Relaxed structures from a DFT study of these cases:
- H2 adsorbed on a full inhibitor layer of acetic acid (bound by AcOH + OH* → C2H3O2* + H2O; 3.4 per nm²) on amorphous WO3 with 4.1 OH per nm² (a model of tungsten's native oxide)
- the reaction C2H3O2* + H2 → AcOH + H* at a full inhibitor layer of acetic acid (bound by AcOH + OH* → C2H3O2* + H2O; 3.4 per nm²) on amorphous WO3 with 4.1 OH per nm² (a model of tungsten's native oxide)

They can include metastable forms and reference structures, such as a clean host or a free molecule. Learned potentials proposed many of the starting structures, and made any amorphous part.

A slab (C10H18O80W24), relaxed in r2SCAN+rVV10 with the first 41 atoms held:
132
Lattice="13 0 0 -6.5 11.2583 0 0 0 30" pbc="T T F"
O 9.265 6.312 6
O 4.03 7.802 6.834
O 5.083 1.396 6.901
O 6.802 7.093 6.995
W 8.525 6.497 7.505
O 9.619 2.319 7.848
W 5.19 7.299 7.954
O -4.59 11.031 8.09
O 8.461 4.839 8.161
O -3.351 7.589 8.39
W 5.209 1.922 8.495
O -0.436 8.037 8.541
O 4.078 3.421 8.591
O 6.772 2.964 8.651
O 0 2.267 8.779
O 4.562 5.848 8.786
O 1.914 5.646 9.039
W 8.707 3.062 9.056
O 5.324 8.605 9.173
O 6.236 0.538 9.312
O -2.498 9.727 9.434
O 3.776 1.086 9.534
O 7.17 6.813 9.628
W -1.751 8.041 9.59
W 3.143 4.679 9.686
W -3.952 10.958 9.659
O -5.116 9.355 10.006
O -2.032 6.262 10.066
O 8.383 1.628 10.191
O 9.856 3.882 10.182
O 2.038 3.284 10.321
W 0.402 2.379 10.408
O 1.269 0.734 10.642
W 6.707 8.163 10.662
O -0.513 4.042 10.75
W 7.045 0.512 11.014
O 11.819 1.503 11.228
O 2.555 7.682 11.188
O 1.342 10.29 11.179
O 3.686 5.254 11.291
O -0.996 8.367 11.286
O 5.703 9.823 11.323
W -1.935 4.935 11.45
O 5.263 7.306 11.643
O 5.378 0.158 11.735
O -3.487 10.359 11.76
O 9.266 5.766 11.989
O 7.753 7.869 12.203
W 5.118 11.231 12.215
W 3.569 7.039 12.379
O 3.217 1.669 12.517
O 7.227 1.683 12.511
O -1.003 6.106 12.46
O 3.467 10.971 12.694
O 10.594 3.74 12.775
W 3.866 0.156 12.915
O 0.579 2.754 12.857
W -0.713 8.145 13.135
O 0.995 8.648 13.298
W 8.78 6.789 13.373
O 2.297 6.006 13.47
O -2.68 7.677 13.457
O 3.556 8.423 13.598
O -1.351 9.676 13.647
O 6.078 11.238 13.685
O 4.6 5.799 14.002
O 7.239 5.855 13.999
O 5.259 0.934 14.19
W 6.796 1.855 14.343
O 6.125 3.469 14.349
O 2.646 3.398 14.428
O 1.397 11.246 14.352
O 8.638 2.807 14.475
O 9.636 5.412 14.545
W 2.371 9.764 14.471
O -3.752 10.907 14.471
W 0.72 3.156 14.552
W 10.172 3.672 14.699
O 10.915 1.781 14.821
O -0.887 4.023 14.777
O -0.478 7.173 14.882
O 8.25 8.155 14.883
W 2.981 5.147 15.012
W 6 5.481 15.316
O 3.923 10.421 15.364
O 0.451 1.686 15.52
W -4.684 9.798 15.578
W 11.737 0.443 15.724
O 1.229 4.737 15.708
O 1.657 9.012 15.815
O 6.652 10.351 16.048
O 4.398 4.574 16.055
O 5.914 6.97 16.134
C -0.532 7.317 16.146
H -1.273 9.316 16.108
O 6.918 1.628 16.227
O 2.854 6.655 16.192
H 0.439 5.639 16.347
H 3.647 1.826 16.541
O 10.178 3.787 16.575
O 7.025 4.557 16.638
C -1.161 8.48 16.793
O -0.075 6.406 16.9
O -3.82 9.706 17.04
H 3.262 1.539 17.11
H -2.143 8.159 17.148
O 8.622 0.519 17.161
C 7.483 0.891 17.217
O 11.483 0.865 17.341
O -3.112 5.826 17.443
H 4.262 8.434 17.403
C 2.99 6.73 17.549
C -2.707 4.705 17.586
H -0.573 8.767 17.663
H 5.601 0.186 17.932
H 2.625 8.791 17.916
C 7.088 4.38 17.986
C 3.44 8.074 18.021
O 2.768 5.775 18.246
C 6.518 0.626 18.328
O 7.863 3.587 18.451
H -0.999 3.901 18.52
H 5.11 4.957 18.522
H 6.27 6.273 18.512
H 6.249 1.574 18.796
C -2.037 4.125 18.778
C 6.139 5.222 18.774
H 10.482 3.181 19.034
H 3.737 8.003 19.064
H 0.477 11.23 19.065
H -2.069 4.827 19.606
H 6.314 5.068 19.835

A slab (C10H16O80W24), relaxed in r2SCAN+rVV10 with the first 41 atoms held:
130
Lattice="13 0 0 -6.5 11.2583 0 0 0 30" pbc="T T F"
O 9.265 6.312 6
O 4.03 7.802 6.834
O 5.083 1.396 6.901
O 6.802 7.093 6.995
W 8.525 6.497 7.505
O 9.619 2.319 7.848
W 5.19 7.299 7.954
O -4.59 11.031 8.09
O 8.461 4.839 8.161
O -3.351 7.589 8.39
W 5.209 1.922 8.495
O -0.436 8.037 8.541
O 4.078 3.421 8.591
O 6.772 2.964 8.651
O 0 2.267 8.779
O 4.562 5.848 8.786
O 1.914 5.646 9.039
W 8.707 3.062 9.056
O 5.324 8.605 9.173
O 6.236 0.538 9.312
O -2.498 9.727 9.434
O 3.776 1.086 9.534
O 7.17 6.813 9.628
W -1.751 8.041 9.59
W 3.143 4.679 9.686
W -3.952 10.958 9.659
O -5.116 9.355 10.006
O -2.032 6.262 10.066
O 8.383 1.628 10.191
O 9.856 3.882 10.182
O 2.038 3.284 10.321
W 0.402 2.379 10.408
O 1.269 0.734 10.642
W 6.707 8.163 10.662
O -0.513 4.042 10.75
W 7.045 0.512 11.014
O 11.819 1.503 11.228
O 2.555 7.682 11.188
O 1.342 10.29 11.179
O 3.686 5.254 11.291
O -0.996 8.367 11.286
O 5.704 9.823 11.324
W -1.935 4.935 11.45
O 5.262 7.306 11.643
O 5.377 0.158 11.735
O -3.488 10.359 11.762
O 9.266 5.764 11.987
O 7.753 7.868 12.202
W 5.12 11.231 12.216
W 3.569 7.038 12.379
O 3.218 1.67 12.518
O 7.227 1.682 12.511
O -1.003 6.106 12.46
O 3.468 10.971 12.694
O 10.595 3.741 12.775
W 3.866 0.157 12.916
O 0.579 2.756 12.858
W -0.713 8.145 13.135
O 0.994 8.648 13.298
W 8.78 6.788 13.371
O 2.297 6.004 13.47
O -2.681 7.676 13.456
O 3.557 8.422 13.598
O -1.351 9.676 13.648
O 6.079 11.239 13.685
O 4.6 5.796 14
O 7.238 5.853 13.996
O 5.26 0.932 14.191
W 6.796 1.854 14.343
O 6.126 3.468 14.349
O 2.645 3.395 14.434
O 1.397 11.245 14.351
O 8.638 2.807 14.472
O 9.636 5.412 14.545
W 2.371 9.763 14.47
O -3.751 10.91 14.476
W 0.719 3.157 14.553
W 10.171 3.671 14.699
O 10.915 1.781 14.821
O -0.888 4.024 14.78
O -0.48 7.174 14.882
O 8.248 8.155 14.879
W 2.982 5.146 15.012
W 6.001 5.48 15.315
O 3.923 10.42 15.363
O 0.45 1.687 15.522
W -4.685 9.796 15.577
W 11.736 0.442 15.725
O 1.227 4.74 15.707
O 1.657 9.01 15.813
O 6.651 10.35 16.049
O 4.4 4.575 16.056
O 5.915 6.971 16.129
C -0.53 7.319 16.147
H -1.272 9.317 16.107
O 6.924 1.627 16.226
O 2.856 6.656 16.189
H 0.442 5.64 16.344
O 10.173 3.785 16.575
O 7.029 4.559 16.636
C -1.156 8.483 16.794
O -0.072 6.408 16.9
O -3.822 9.701 17.038
O 8.606 0.496 17.172
C 7.471 0.881 17.219
H -2.137 8.164 17.154
O 11.479 0.863 17.341
O -3.11 5.824 17.445
H 4.267 8.44 17.39
C 2.998 6.735 17.546
C -2.705 4.702 17.586
H -0.564 8.773 17.659
H 5.556 0.248 17.921
H 2.632 8.796 17.91
C 7.097 4.393 17.986
C 3.449 8.08 18.013
O 2.781 5.781 18.245
C 6.495 0.631 18.324
O 7.856 3.586 18.452
H -0.998 3.881 18.508
H 5.139 5.023 18.533
H 6.331 6.311 18.5
H 6.279 1.58 18.817
C -2.031 4.12 18.775
C 6.177 5.266 18.774
H 10.479 3.184 19.04
H 0.423 11.196 19.042
H 3.751 8.012 19.055
H -2.047 4.827 19.599
H 6.357 5.117 19.834

A slab (C8H14O78W24), relaxed in r2SCAN+rVV10 with the first 41 atoms held:
124
Lattice="13 0 0 -6.5 11.2583 0 0 0 30" pbc="T T F"
O 9.265 6.312 6
O 4.03 7.802 6.834
O 5.083 1.396 6.901
O 6.802 7.093 6.995
W 8.525 6.497 7.505
O 9.619 2.319 7.848
W 5.19 7.299 7.954
O -4.59 11.031 8.09
O 8.461 4.839 8.161
O -3.351 7.589 8.39
W 5.209 1.922 8.495
O -0.436 8.037 8.541
O 4.078 3.421 8.591
O 6.772 2.964 8.651
O 0 2.267 8.779
O 4.562 5.848 8.786
O 1.914 5.646 9.039
W 8.707 3.062 9.056
O 5.324 8.605 9.173
O 6.236 0.538 9.312
O -2.498 9.727 9.434
O 3.776 1.086 9.534
O 7.17 6.813 9.628
W -1.751 8.041 9.59
W 3.143 4.679 9.686
W -3.952 10.958 9.659
O -5.116 9.355 10.006
O -2.032 6.262 10.066
O 8.383 1.628 10.191
O 9.856 3.882 10.182
O 2.038 3.284 10.321
W 0.402 2.379 10.408
O 1.269 0.734 10.642
W 6.707 8.163 10.662
O -0.513 4.042 10.75
W 7.045 0.512 11.014
O 11.819 1.503 11.228
O 2.555 7.682 11.188
O 1.342 10.29 11.179
O 3.686 5.254 11.291
O -0.996 8.367 11.286
O 5.69 9.811 11.335
W -1.935 4.941 11.446
O 5.262 7.283 11.616
O 5.377 0.167 11.744
O -3.491 10.366 11.774
O 9.256 5.754 11.986
O 7.728 7.854 12.208
W 5.093 11.229 12.208
W 3.584 7.04 12.359
O 3.229 1.667 12.545
O 7.238 1.659 12.534
O -1.005 6.105 12.453
O 3.441 10.977 12.692
O 10.603 3.741 12.781
W 3.872 0.148 12.934
O 0.568 2.705 12.866
W -0.703 8.147 13.157
O 1.023 8.645 13.287
O 2.322 5.95 13.422
W 8.793 6.796 13.369
O -2.696 7.716 13.381
O 3.592 8.416 13.578
O -1.323 9.688 13.656
O 6.037 11.254 13.683
O 4.627 5.856 14.034
O 7.26 5.848 14.05
O 5.27 0.95 14.219
W 6.78 1.892 14.365
O 6.076 3.492 14.415
O 1.366 11.184 14.424
O 8.622 2.868 14.456
O 2.595 3.329 14.499
O 9.676 5.447 14.532
W 2.349 9.708 14.453
O -3.736 10.906 14.499
W 0.682 3.103 14.562
W 10.172 3.69 14.693
O -0.868 4.042 14.785
O -0.525 7.202 14.847
O 10.89 1.803 14.864
W 3.039 5.104 14.928
O 8.272 8.161 14.868
W 6.028 5.568 15.378
O 3.898 10.437 15.35
O 0.411 1.649 15.548
W -4.691 9.795 15.59
W 11.708 0.425 15.737
O 1.269 4.644 15.782
O 1.782 8.879 15.826
H 2.521 6.422 15.868
O 6.63 10.347 16.034
O 6.004 7.08 16.142
H -1.297 9.31 16.103
O 7.028 1.642 16.221
O 4.348 4.795 16.167
H 0.619 5.361 16.178
C -0.563 7.286 16.165
O 10.162 3.845 16.572
O 6.984 4.604 16.704
O -0.137 6.355 16.844
C -1.165 8.48 16.79
O -3.871 9.678 17.067
C 6.782 0.712 17.2
H -2.134 8.181 17.195
O 5.685 0.251 17.332
O 11.386 0.81 17.357
O -3.26 5.892 17.37
H 2.23 11.173 17.4
C -2.753 4.819 17.537
H -0.546 8.795 17.627
C 7.99 0.425 18.02
C 7.086 4.493 18.063
H 8.435 1.365 18.347
H -0.999 4.043 18.421
O 7.844 3.696 18.541
H 5.171 5.312 18.525
H 6.5 6.458 18.596
C -2.002 4.345 18.728
C 6.212 5.43 18.829
H 1.229 11.054 18.867
H 10.498 3.462 19.128
H -1.948 5.132 19.474
H 6.324 5.24 19.892
